β-Si3N4, N vacancy neighboring C replacing N, charge -1, spin 1/2, on the N site with 3 Si at a mean 1.73 Å and the N site with 3 Si at a mean 1.74 Å, about Cs symmetry, nucleus: N with 3 Si at 1.72 to 1.78 Å, 4.55 Å from the atom with the most spin; DFT-HSE06; ¹⁴N isotropic hyperfine coupling constant: 17.9 MHz; axial part b of the ¹⁴N hyperfine interaction (A∥ = a_iso + 2b): 2.52 MHz; e²Qq/h (¹⁴N): -2.31 MHz; η_Q: 0.13; Voronoi spin population of the atom: 0.051 electrons; atomic s spin population ρ_s (PAW sphere): 0.006 electrons